compound, space group, method, C33 [GPa], C44 [GPa], Hill-averaged Poisson ratio, longitudinal acoustic velocity (polycrystalline average) [km s⁻¹], polycrystalline transverse sound velocity [km s⁻¹], Debye temperature (elastic) [K]
BPtRh₂Y, "P4/mmm, no. 123", PBEsol, 390.3, 59.30, 0.317, 5.279, 2.735, 372.6
Sr2H3Br, P-3m1, PBEsol, 67.39, 25.69, 0.238, 4.178, 2.449, 312.5